Calculated properties

SrZn$_2$InGa (I4mm, #107), (1 0 0) surface plane, 4.4 Å thin film | PBEsol | theoretical bandgap energy 0.00 eV
ordered Hf$_{0.2}$Zr$_{0.8}$Zn (P4/mmm, #123), (1 1 0) surface plane, 9.3 Å thin film | HISS | density of states within about 0.2 eV of the Fermi energy 0.441 states/eV per atom
MgCu$_2$O$_3$ (Pmmn, #59), (0 1 0) surface plane, 14.0 Å thin film | r2SCAN | density of states within about 0.2 eV of the Fermi energy 0.479 states/eV per atom
Hg$_3$Zn$_2$Se$_2$Te$_3$ (Cm, #8), neutral Te vacancy (site 3 of 3), relative to the pure elements, supercell of 30 atoms | HSE06 (remark: doubtful: it includes the strain energy of another functional's geometry) | formation energy 1.56 eV